First-principles data

Q: What does DFT (PBEsol) give for AgSn2Sb(11-20) surface (space group R-3m) (8.4 Å film)?
A: The specific surface energy is 0.51 J m-2.

Task: estimate the hybrid DFT (HSE06) result for O substituting for Si in beta-MoSi2 (space group P6222) (1 in 18) (remark: doubtful: it includes the strain energy of another functional's geometry).
Answer: substitutional energy 1.90 eV

Q: What does OFR2 give for the Pt_{Ni} defect (site 2 of 3) in CaHf2Ni9 (space group C2/m) (1 in 27) (remark: doubtful)?
A: The net μ_spin per cell is 2.732 μB.

Q: What does hybrid DFT (HSE06) give for MnAg3Se4(1 0 0) surface (space group I-42m) (8.8 Å film) (remark: doubtful: this k-mesh is coarse for a metal)?
A: The vacuum work function is 5.84 eV.

Q: What does GAM give for Ti4ZnGeC2 (space group P-6m2) (remark: doubtful: it includes the strain energy of another functional's geometry)?
A: The heat of formation is -0.36 eV/atom.

Task: estimate the hybrid DFT (HSE06) result for La2Zr2GeO9 (space group C2/m).
Answer: theoretical largest eigenvalue gap in the neighborhood of the Fermi level 5.463 eV and theoretical HOMO-LUMO energy gap ΔE_HL 5.463 eV

Task: estimate the PBEsol+DMFT result for Ti2WCu4Al(0 0 1) surface (space group P21/m) (11.3 Å film).
Answer: largest screened d-shell local moment in the paramagnetic phase 0.736 μB, maximum short-time (τ = 0) d-shell moment 1.823 μB and quasiparticle mass enhancement factor m*/m_b 1.329

Task: estimate the DFT (r2SCAN) result for Ca6CuPdGa6Sn4 (space group P-62m).
Answer: mean atomic volume 22.7 Å^3/atom

Task: estimate the DFT (r2SCAN) result for the v_{Cu} (q = 0) defect (next to 9 Cu and 3 Rh) in Rh2Cu5 (space group P-1) (28-atom cell).
Answer: average outward movement of the atoms coordinating the defect site -0.022 angstrom and largest atomic shift in the host crystal 0.055 angstrom

Task: estimate the DFT (r2SCAN) result for Au substituting for Ag in AgCu2PS4 (space group Pmn21) (1 in 4).
Answer: unit-cell parameter a 7.600 angstrom, cell parameter along the b axis 6.270 angstrom, cell length c 6.183 angstrom, average nearest-neighbor distance at the 4-coordinate dopant site 2.521 angstrom and per-atom volume change ΔV/V_0 -0.266 %

Task: estimate the r²SCAN+SOC result for Au substituting for Pt (site 1 of 5) in NbPt12Zn3 (space group P4/mmm) (1 in 24).
Answer: D(E) averaged from about 0.4 eV below to about 0.4 eV above E_F 0.624 states/eV per atom

Task: estimate the DFT (PBEsol) result for Al substituting for Ag in PtAg3 (space group Pm-3m) (1 in 24).
Answer: substitutional energy -1.92 eV